LAK run on ordered Sc0.8Al0.2N(010) surface in Immm, 8.9 Å film (remark: doubtful: it includes the strain energy of another functional's geometry) finished: surface formation energy = 1.16 J/m2
r2SCAN run on O2 W1 in P21/c finished: ΔHf = -1.79 eV atom⁻¹; vs observed: formation enthalpy = -589.5 kJ/mol, or -2.037 eV/atom (monoclinic, 298 K)
PET-OMat-S (machine-learned potential) run on Cd1 Mg1 O3 Zn1 in P3m1, substitutional copper impurity at the magnesium site (CuMg), under -1% of biaxial strain in the (0001) plane, 1 in 4 finished: ΔE_sub = 4.74 eV
PBEsol run on Nb1 Se5 Ta1 in P2/m finished: a = 6.178 Å, b = 3.952 Å, c-axis lattice parameter = 16.05 Å, volumetric mass density = 5.665 g/cm^3, mean nearest-neighbour (NN) spacing = 2.427 Å, conventional unit cell angle β = 90.06 °
HSE06 run on α-PbO2-type SnO2(100) surface, 7.2 Å film finished: CBM depth below vacuum = 6.55 eV; vs observed: SnO2 (P42/mnm): electron affinity = 4.3 eV
Stillinger-Weber (force field) run on Hg5STe4 in Imm2 finished: Hill-averaged shear modulus GH = 14.95 GPa, aggregate Young's modulus Y (VRH) = 40.51 GPa, Hill-averaged Poisson ratio = 0.355, polycrystalline longitudinal sound velocity = 2.866 km s⁻¹, speed of sound (shear waves, polycrystal) = 1.359 km s⁻¹, Debye temperature (elastic) = 143.8 K
PBE run on As1 P1 Sn1 Zn1 in R3m, neutral zinc antisite on the tin site (ZnSn), 28-atom cell finished: mean density of states in a window of roughly ±0.4 eV centred on EF = 0.218 states/eV per atom
PBE+D3(BJ) run on Ce1 La1 Te6 in Amm2 finished: net magnetization = 0.07 μ_B/atom
SevenNet-l3i5+D3(BJ) (machine-learned potential) run on Ge1 O6 Ti2 in C2 finished: mean atomic volume = 16.5 Å³ per atom
PBEsol run on LiMgPtSn in F-43m finished: mean density of states in a window of roughly ±0.4 eV centred on EF = 0.261 states/eV per atom
SevenNet-l3i5 (machine-learned potential) run on TaNb7N8 in Pmm2 finished: Hill-averaged shear modulus GH = 158.7 GPa, aggregate Young's modulus Y (VRH) = 405.5 GPa, Hill-averaged Poisson ratio = 0.278
vdW-DF-C09 run on ordered Ga0.75Al0.25P0.75As0.25(11-20) surface in R3m, 9.7 Å film finished: CBM depth below vacuum = 4.37 eV
PBEsol run on C1 Hf2 N4 Ti3 in R-3m finished: ΔHf = -1.74 eV atom⁻¹
r²SCAN+D4 run on ordered Ga0.75Al0.25N in P-43m, neutral vacancy on the aluminum sublattice (VAl), 32-atom cell finished: total spin magnetic moment of the cell = 3 Bohr magnetons, largest local spin magnetic moment μ_spin = 0.476 Bohr magnetons
PBE run on Al2 Co1 Pt2 in Imm2 finished: mean density of states in a window of roughly ±0.2 eV centred on EF = 0.653 states/eV per atom
RPBE run on PdPtTe2S2, sheet finished: calculated energy band gap = 1.07 eV
PBE+D3(BJ) run on S2 Se2 Sn1 Zr1 in P2/m, free-standing 2D crystal, 2 layers (remark: doubtful) finished: mean density of states in a window of roughly ±0.2 eV centred on EF = 0.134 states/eV per atom
revPBE run on ordered Ge0.5Si2.5N4 in I-4, substitutional antimony impurity at the silicon site (SbSi) (site 2 of 2), 1 in 10 finished: total spin magnetic moment of the cell = 1 Bohr magnetons, largest local spin magnetic moment μ_spin = 0.364 Bohr magnetons
PBE run on hexagonal close-packed Rh(0001) surface, 6.6 Å film finished: mean density of states in a window of roughly ±0.2 eV centred on EF = 2.188 states/eV per atom
PBE0@PBE run on gahnite (ZnAl2O4), neutral interstitial hydrogen (H_i), 28-atom cell finished: calculated HOMO-LUMO gap = 2.839 eV, total spin magnetic moment of the cell = 1 Bohr magnetons, largest local spin magnetic moment μ_spin = 0.201 Bohr magnetons
MACE-MPA-0 (machine-learned potential) run on Mo4 Ta1 Y1 in F-43m finished: Hill-averaged Poisson ratio = 0.364, polycrystalline longitudinal sound velocity = 4.908 km s⁻¹, speed of sound (shear waves, polycrystal) = 2.267 km s⁻¹, Debye temperature (elastic) = 288.7 K
r2SCAN run on Ba1 Nb2 O6 Pb1 in Fm-3m, neutral interstitial hydrogen (H_i), 30-atom cell, from the pure elements (remark: doubtful: it includes the strain energy of another functional's geometry) finished: formation enthalpy = 1.00 eV
WC run on K in Im-3m, (001) surface, 10.4 Å film (remark: doubtful: it includes the strain energy of another functional's geometry) finished: surface formation energy = 0.13 J/m2; vs observed: K (bcc, Im-3m): mean surface energy = 0.149 J/m²
WC run on Ag1 Na2 Sn1(10-10) surface in P63/mmc, 12.6 Å film finished: vacuum work function = 2.63 eV
PBE run on ordered CdTe0.5Se0.5 in P-4m2 finished: mean atomic volume = 32.6 Å³ per atom
PBE run on ordered Sc0.25Ga0.25Al0.5N in P2/m finished: mixing energy relative to ScAlN2 and GaAlN2 in the R-3m structure = 10.97 meV/atom
PBE+D3(BJ) run on Mo3 Nb1 S8 in Pmm2, neutral niobium antisite on the molybdenum site (NbMo) (site 3 of 3), 24-atom cell (remark: doubtful) finished: mean density of states in a window of roughly ±0.4 eV centred on EF = 0.364 states/eV per atom
PBEsol run on Co2 Fe2 Ni1 Pt1 in Amm2 finished: mean density of states in a window of roughly ±0.2 eV centred on EF = 0.893 states/eV per atom, degree of spin polarisation around EF = -51.02 %, largest local spin magnetic moment μ_spin = 2.718 Bohr magnetons
PET-MAD-S 1.6+D3(BJ) (machine-learned potential) run on ordered HfSe1.5S0.5 in Cm finished: mean atomic volume = 24.5 Å³ per atom
LDA run on P2 Pd1 in C2/c finished: volumetric mass density = 5.805 g/cm^3, mean nearest-neighbour (NN) spacing = 2.239 Å, a = 6.723 Å, b = 5.814 Å, c-axis lattice parameter = 5.818 Å, conventional unit cell angle β = 122.1 °; vs observed: density = 5.638 g/cm³ (x-ray)
PBEsol run on ordered Ge1.5Sn0.5SiN4 in Pm (remark: doubtful) finished: directionally averaged hole effective mass (harmonic mean) = 1.718 m₀
PBEsol run on ordered NiP0.5As0.5 in P-6m2 finished: mean density of states in a window of roughly ±0.2 eV centred on EF = 0.492 states/eV per atom, average electron speed at the Fermi level = 5.649 10⁵ m/s, Hill-averaged shear modulus GH = 56.56 GPa, aggregate Young's modulus Y (VRH) = 152.6 GPa, single-crystal elastic constant C11 = 240.7 GPa, single-crystal elastic constant C12 = 150.6 GPa